Within DFT-r2SCAN, an O atom (neighbours Zn at 1.83 Å (which has 4 O), Zn at 1.95 Å (4 O), In at 2.13 Å (5 O); 2.4 Å from the defect) at interstitial H (charge -1; as H on metal; nearest metals In at 1.8 Å, In at 1.9 Å, Zn at 2.8 Å, Zn at 3.0 Å and Zn at 3.3 Å) in amorphous InGaZnO<sub>4</sub> with a low mass density of 5.24 g cm⁻³ (remark: such values missed their lab check; a learned potential made the glass; usually not the lowest form at this charge; includes a lasting rearrangement of the glass) is found to have a C_Q(¹⁷O) of 5.08 MHz and an asymmetry parameter η of the electric field gradient tensor of 0.09.